{"compound": "adsorbate-free Ru(0001) surface", "system": "ordered monolayer of the carboxylic acid C19H38O2 (R-COOH → RCOO* + ½ H2, R = octadecyl), 2-molecule cell, 4.54 molecules/nm²", "method": "BEEF-vdW on rev-vdW-DF2 geometries", "remark": "not checked against measurements", "reaction energy per molecule (from the uncoated surface and the gas, negative if favourable) [eV]": -2.13, "work function of the uncoated surface [eV]": 5.23}
{"compound": "pristine (10-10) surface of wurtzite ZnO", "system": "ordered monolayer of the phosphonic acid C11H23O3P (R-PO(OH)2 → RPO3H* + H*, R = undec-10-enyl, H* on a surface anion), 2-molecule cell, 3.98 molecules/nm²", "method": "BEEF-vdW on rev-vdW-DF2 geometries", "remark": "not checked against measurements; a proton has passed between the heads, so the equation gives their average form", "reaction energy per molecule (from the uncoated surface and the gas, negative if favourable) [eV]": -3.12}
{"compound": "uncoated RuO2(110) substrate", "system": "ordered monolayer of the phosphonic acid C4H11O3P (R-PO(OH)2 → RPO3H* + H*, R = butyl, H* on a surface anion), 2-molecule cell, 5.1 molecules/nm²", "method": "BEEF-vdW on rev-vdW-DF2 geometries", "remark": "not checked against measurements; r2SCAN+rVV10's magnetism here may be an artefact; not every molecule is bonded to the surface; a proton has passed between the heads, so the equation gives their average form; without spin, though the layer may be magnetic", "reaction energy per molecule (from the uncoated surface and the gas, negative if favourable) [eV]": -2.01}
{"compound": "bare monoclinic ZrO2(-111) substrate", "system": "ordered monolayer of the alcohol C8H18O (R-OH → RO* + H*, R = octyl, H* on a surface anion), 1-molecule cell, 2.25 molecules/nm²", "method": "optB88-vdW on rev-vdW-DF2 geometries", "remark": "not checked against measurements", "reaction energy per molecule (from the uncoated surface and the gas, negative if favourable) [eV]": -2.33}